Bi1 Sr1 [P6_3/mmc]; PBE; formation energy -0.84 eV/atom
FeAsS [P21]; r2SCAN; formation energy -0.35 eV/atom
CsCdP [P4/nmm]; r2SCAN+rVV10; formation energy -0.49 eV/atom
H6 Mg2 Os1 [Fm-3m]; r2SCAN+D3; formation energy -0.43 eV/atom
Y2TlC [P63/mmc]; r2SCAN; formation energy -0.51 eV/atom
H1 Mo1 [P4_2/mmc]; r2SCAN; formation energy 0.18 eV/atom
Li1 Sn1 [I2_13]; r2SCAN; formation energy -0.32 eV/atom; vs measured: Li1 Sn1 (ζ): formation enthalpy -70.2 kJ/mol
Ag1 N5 Si2 Ti2 [P-3m1]; r2SCAN+rVV10; formation energy -1.31 eV/atom